| formula | symmetry | case | functional | result |
|---|---|---|---|---|
| lanthanum yttriate | #156 | - | GW (G0W0@PBEsol) | calculated band gap 5.71 eV |
| Ta2Mo2S7Se | P3m1 | +1.5% biaxial strain in the (0001) plane, other dimensions held | PBE+D3(BJ) | energy relative to the unstrained cell 6.265 meV/atom; mean in-plane stress, positive in tension 3.775 GPa |
| SiGe | #194 | - | PBEsol | bulk modulus 82 GPa |
| HfMoCo2Si2 | Pmc21 | +1.5% biaxial strain in the (001) plane | WC | density of states within about 0.4 eV of the Fermi level 0.621 states/eV per atom |